formula & system & functional & remark & E$_B$(Y 3d5/2) (adsorbate-free surface E$_{vac}$ = 0, calibrated to one experimental line) [eV] \\
\hline
fluorinated bixbyite Y$_2$O$_3$(111) at a bridging F coverage of 3.1 nm⁻² & surface Y atom (bonded to 5 O, and to O of the adsorbate; 1.4 Å below the adsorbate-free surface's top heavy atom; one of 3 alike) beside reacted HCOOH (split into CHO2 (on Y) and H (on O)), adsorbed at an areal density of 0.52/nm² & PBEsol ΔSCF on r²SCAN+rVV10 geometries & its lab check passed, but had no case like this; its calibration, in a metal, may not carry over; other products may be lower; less sure for a transition metal in a compound & 161.37 \\